First-principles data

hydroxylated α-Al2O3(0001), with 15.3 bridging OH per nm², C atom (in C13H17HfO; bonded to H, 2 C and Hf; C-C 1.41 to 1.42 Å, C-Hf 2.55 Å; one of 4 alike) of the adsorbed product of the step O-H* + Hf(MeCp)2Me(OMe) → O-Hf(MeCp)2(OMe)* + CH4, coverage 0.73 per nm² by r2SCAN ΔSCF on r2SCAN+rVV10 geometries (remark: not checked against measurements; the product may have lower forms) → core-level C 1s binding-energy shift (relative to C bonded to H, 2 C and Hf in gaseous Hf(MeCp)2Me(OMe), a mean over 4 such atoms) -1.61 eV, initial-state part of the C 1s shift (relative to C bonded to H, 2 C and Hf in gaseous Hf(MeCp)2Me(OMe), a mean over 4 such atoms) -0.86 eV, final-state (screening) part of the C 1s shift (relative to C bonded to H, 2 C and Hf in gaseous Hf(MeCp)2Me(OMe), a mean over 4 such atoms) -0.75 eV
fluorine substituting for oxygen in amorphous indium gallium zinc oxide (In:Ga:Zn = 1:2:1), at an O site originally bonded to Ga at 1.95 Å, Ga at 1.98 Å, Zn at 2.03 Å, In at 2.16 Å, Fermi level at the conduction band minimum, against ½F2 and ½O2 by HISS (remark: a learned potential made the glass; not checked against measurements; one site in one model) → formation energy of the defect in the +1 charge state -0.72 eV
bare monoclinic HfO2(-111), O atom (in C11H10Co2O5; bonded to C, and to Hf of the surface; one of 2 alike) of the adsorbed product of the step CCTBA → CO* + C11H10Co2O5* (CCTBA dissociates at its Co-C bond), coverage 0.76 per nm² by r2SCAN ΔSCF on r2SCAN+rVV10 geometries (remark: not checked against measurements; the product may have lower forms; less sure, as electrons probably drifted into a level that the hole pulls down) → core-level O 1s binding-energy shift (relative to O bonded to C in gaseous CCTBA) -0.53 eV, final-state (screening) part of the O 1s shift (relative to O bonded to C in gaseous CCTBA) -1.19 eV
hydroxylated (010) surface of β-Ga2O3 with OH densities of 5.8 nm⁻² (terminal) and 5.8 nm⁻² (bridging), surface O atom (bonded to H and Ga, and to Ga of the adsorbate; 0.3 Å below the adsorbate-free surface's top heavy atom) beside the adsorbed product of the step O-GaMe2* + H2O → O-GaMe(OH)* + CH4 (earlier: GaMe3 binds at O-H and loses Me as CH4), coverage 0.73 per nm² by HSE06 ΔSCF on r2SCAN+rVV10 geometries (remark: its lab check passed, but had no case like this; the product may have lower forms) → binding energy Eb of the oxygen 1s level with respect to the vacuum level of the surface without adsorbates (calibrated to one measured line) 537.90 eV, XPS chemical shift of O 1s from the substrate component 2.15 eV
a-In–Ga–Zn–O with cation ratio In:Ga:Zn = 3:2:1, O atom (neighbours In at 2.07 Å (which has 5 O), In at 2.10 Å (4 O), In at 2.13 Å (5 O)), defect-free, quenched sample 2, 1 eV broadening, energy scale calibrated to ZnO's measured peak by LAK with a full core hole on r2SCAN geometries (remark: such values missed their lab check; a learned potential made the glass) → O K-edge onset energy (σ = 0.25 Mb) 531.44 eV, O K-edge XAS centroid (528–548 eV) 538.15 eV, O K-edge XANES peak energy (peak 1 of 3) 532.8 eV, O K-edge absorption peak energy (2nd of 3 peaks) 537.6 eV, E_peak (O K-edge absorption, peak 3 of 3) 545.0 eV
hexagonal Co [P63/mmc], self-supporting film (orientation (0001), thickness 1.19 nm), 6 atomic layers, with 9.6 H atoms/nm² adsorbed in an ordered layer on the top face, 300 K, current along [1-100] by DFT (PBEsol) (remark: not checked against measurements; for the clean film: a lower magnetic state may have been missed) → ballistic conductance normalised by that of the bare film for the same transport direction 0.942
a-HfO2 on a-InGa3Zn2O8, O atom (bonded to 1 Zn at 2.02 Å, 1 Ga at 2.13 Å and 2 In at 2.14 to 2.25 Å; 5.0 Å from the defect's centre; 2.4 Å into the amorphous InGa3Zn2O8 from the interface) at an O vacancy (charge 0; 2.0 Å into the amorphous HfO2 from the interface) in a stack by r2SCAN ΔSCF on HSE06 geometries (remark: atoms' shifts narrowly missed their lab check; one small model of the interface; this charge may be bound only by the small cell) → O 1s BE shift (reference: mean peak position inside the amorphous InGa3Zn2O8, defect absent) -0.84 eV
trigonal Al3Ni2 [P-3m1], chromium atom occupying an aluminum lattice site, the lowest of the inequivalent sites by optB86b-vdW on r2SCAN geometries (remark: not checked against measurements) → solution energy of Cr relative to bulk Cr and bulk Al 2.13 eV
Si, pair made of a substitutional bismuth dopant and a silicon interstitial, in its lowest form at each charge by HSE06 hybrid DFT → Ω_rel for q = -1 with EF at the valence-band maximum 24.1 Å³, relaxation volume (charge state -1, electron reservoir at the CBM) 26.9 Å³, lowest (most negative or least positive) strain derivative of the formation energy among defect orientations, (001) biaxial tension, charge state -1, Fermi level at the valence band maximum -320 meV/%, max. slope of formation energy vs. (001) biaxial tensile strain across orientational variants of the defect, q = -1, EF = VBM 85 meV/%, rate of change of the formation energy with uniaxial-stress tensile strain along [110], q = -1, Fermi energy at the valence band edge, lowest value over orientations -187 meV/%, maximum strain derivative of the defect formation energy over orientations, uniaxial tension along [110], charge state -1, Fermi level at the VBM 42 meV/%
one Cl atom on freestanding graphene bearing a divacancy whose 4 pore-rim carbon atoms have been exchanged for N by transition-state theory on HSE06-D3(BJ) on r2SCAN+rVV10 geometries (remark: not checked against measurements; a lower site may be missing; the atom probably desorbs more easily than it passes; rough, by a factor of ten or more; no tunnelling) → log₁₀(k/s⁻¹) for through-sheet barrier crossing from the landing site at 25 °C -44.4, log₁₀(k/s⁻¹) for through-sheet barrier crossing from the landing site at 400 °C -13.3
amorphous In-Zn mixed oxide with a molar In-to-Zn ratio of 5:1, O atom (bonded to 4 In; 2.99 Å from the defect) at an O vacancy holding one H (charge -1; as H on metal; the missing O was bonded to 4 In; nearest metals In at 1.9 Å, In at 2.0 Å, In at 2.3 Å, In at 2.9 Å and Zn at 3.7 Å) by LAK on r2SCAN geometries (remark: such values missed their lab check; a learned potential made the glass; it may ionize in a larger cell; metals trap two of the electrons, and in HSE06 such forms are almost never as stable as charge +1) → C_Q(¹⁷O) -2.12 MHz
clean InAs (110) facet, neutral Zn atom on In's site, 1.57 nm² cell by HSE06-D3(BJ)//r2SCAN+rVV10 (remark: r2SCAN+rVV10 missed its lab check; its electronic state is in doubt) → E(top layer) − E(layer 6) -0.26 eV, segregation energy from the 6th to the 2nd atomic layer, negative if favorable 0.09 eV, subsurface segregation energy from layer 6 to layer 3, negative if favored -0.01 eV, segregation energy from the sixth to the fourth atomic layer, negative if favourable -0.01 eV
a-SiO_x with x = 1.5 (simulation cell: Si44O66), one NH3 molecule, at one cell's lowest site, centred 2.2 Å from the nearest atom of the undisturbed glass, closest contact N to Si 1.96 Å by r2SCAN on r2SCAN+rVV10 geometries (remark: not checked against measurements; the glass is a bond-switching model) → incorporation energy relative to the isolated gas species (negative if bound) -0.49 eV
Ca/Ta co-doped tetragonal ZrO2 (P42/nmc) with 6.25% Ca and 12.5% Ta on the cation sites, stress-free, one quasi-random Zr26Ta4Ca2O64 cell by DFT (PBEsol) (remark: the same calculation in r2SCAN+rVV10 missed its lab check) → relative energy with respect to the ferroelectric Pca2_1 phase 21.1 meV per formula unit
EtSH adsorbed on fluorinated hexagonal La2O3(0001), with 15.0 F per nm², coverage 0.83 per nm², intact by HSE06-D3//r2SCAN+rVV10 (remark: not checked against measurements; one of several forms of this termination; the surface is metastable, as it has a lower form) → adsorption energy E_ads (negative = exothermic) -0.80 eV
single Mo atom adsorbed at the B step edge (triangular microfacet) of Re(0001) by transition-state theory on PBEsol with r2SCAN+rVV10's prefactor (remark: the same calculation in r2SCAN+rVV10 missed its lab check on barriers; the prefactor is assumed, and may be tenfold off) → single-path rate of adatom descent at the step via atomic exchange at 25 °C 0.0011 s⁻¹, single-path rate of adatom descent at the step via atomic exchange at 100 °C 1.3 s⁻¹, single-path rate of adatom descent at the step via atomic exchange at 250 °C 4300 s⁻¹, single-path rate of adatom descent at the step via atomic exchange at 400 °C 390000 s⁻¹
(0001) surface of 4H-SiC with H adsorbed on the remaining sites, reaction F* + H* → HF(g) (recombinative desorption) at two neighbouring top atoms (Si-F and Si-H), 0.98 nm² cell by HSE06-D3(BJ)//r2SCAN+rVV10 (remark: not checked against measurements) → ΔE_rxn (to separated products) 4.54 eV
AlN(10-10) with all Al on-top sites singly occupied by NH2 and all N on-top sites by H, band of the symmetric Hf-N stretch of NH2 bonded to Hf (one mode per cell) at the reacting site before the step N-H* + N-Hf(NH2)3* → (N)2Hf(NH2)2* + NH3 (earlier: HfCl4 binds at N-H and loses Cl as HCl, then NH3 replaces the grafted group's Cl with NH2, releasing HCl (three times)), 0.9 nm² cell by r2SCAN+rVV10 → mean bond distance of the stretching bonds 2.062 Å, Cartesian interatomic force constant along the bond 16.0 eV/Å², portion of the band attributable to the stated motion 71 %
α-cristobalite SiO2(101) surface with 4.9 single silanol groups/nm², reaction Zn-O-H* + SiCl4 → Zn-O-SiCl3* + HCl (next cycle's ligand exchange; following O-H* + ZnMe2 → O-ZnMe* + CH4 and then O-ZnMe* + H2O → O-Zn(OH)* + CH4; the grafted Zn is bonded to one O and one OH of the surface), 1.63 nm² cell by transition-state theory on r2SCAN+rVV10 (remark: this method missed its lab check on barriers; a higher saddle may lie on the way; other bonds change too) → log10 of the barrier-crossing rate in s⁻¹ per vacant site from the gas phase at 100 °C and 1 Torr 3.2, log10 of the barrier-crossing rate in s⁻¹ per vacant site from the gas phase at 200 °C and 1 Torr 2.7, log10 of the barrier-crossing rate in s⁻¹ per vacant site from the gas phase at 300 °C and 1 Torr 2.5, log10 of the barrier-crossing rate in s⁻¹ per vacant site from the gas phase at 400 °C and 1 Torr 2.3
V_N–F complex near the Si3N4/polar Al0.25Ga0.75N interface, 1.4 Å into the Al0.25Ga0.75N from interface 1, the metal face, (0001), of Al0.25Ga0.75N against Si3N4 by HSE06 hybrid DFT (remark: one site in one model) → total spin magnetisation in charge state 0 0.00 μB, minimum bond length at the F atom (F–Ga bond), charge state 0 1.901 Å, IAO charge of the F atom, charge state 0 -0.46 e
fluorinated ZnO(10-10) in the wurtzite structure, 11.9×10¹⁴ F/cm², ligand transfer F* + SiHCl3 → Cl* + SiHFCl2, which hands Cl to a top Zn atom (originally bonded to 4 F and 1 O), 1.34 nm² cell by rev-vdW-DF2//r2SCAN+rVV10 (remark: not checked against measurements; the surface is metastable, as it has a lower form) → adsorption energy before reaction (negative if bound) -0.39 eV
interstitial H near the Al2O3/Al0.25Ga0.75N(0001) interface, 5.0 Å into the Al0.25Ga0.75N from interface 2, the N face, (000-1), of Al0.25Ga0.75N against Al2O3, bonded to 1 N at charge +1, bonded to 2 Al + 1 Ga at charge -1 by HSE06 hybrid DFT (remark: one site in one model; one charge is only metastable; this method missed its lab check; includes rebonding) → vertical charge transition level above the Al0.25Ga0.75N VBM (charge 0 → +1) 0.09 eV, reorganisation energy released in charge state +1 after vertical charge transition from 0 4.34 eV, ΔQ (+1/0) 8.5 amu^½ Å
substrate-free Hf0.5Zr0.5O2 film with a thickness of 6 cation layers, cut parallel to the (010) plane of the polar Pca21 crystal, polar axis c, Hf and Zr in alternate planes, 2×1 cell, bare, doped with 2 N for O and 1 O vacancy per 53 Å² cell, dopants in the second cation layer by one-shot HSE06 on r2SCAN+rVV10 orbitals and geometries (remark: not checked against measurements; the k-mesh can miss a band edge) → IP (surface near the dopants) 8.40 eV, far-side ionization potential (IP) 8.74 eV, electron affinity χ on the dopant side 3.79 eV, far-side electron affinity 4.13 eV, theoretical band-gap energy (counting any surface states) 4.6 eV
amorphous Ga-Zn mixed oxide with a molar Ga-to-Zn ratio of 1:5, O atom (bonded to 1 Ga and 3 Zn; 3.86 Å from the defect) at interstitial H (charge -1; as a hydroxyl; nearest metals Zn at 2.3 Å, Zn at 2.3 Å, Zn at 2.4 Å, Zn at 2.4 Å and Zn at 2.5 Å) by r2SCAN meta-GGA (remark: such values missed their lab check; a learned potential made the glass; it may ionize in a larger cell; metals trap two of the electrons, and in HSE06 such forms are almost never as stable as charge +1; includes a lasting rearrangement of the glass) → C_Q(¹⁷O) -2.84 MHz, η (EFG) 0.34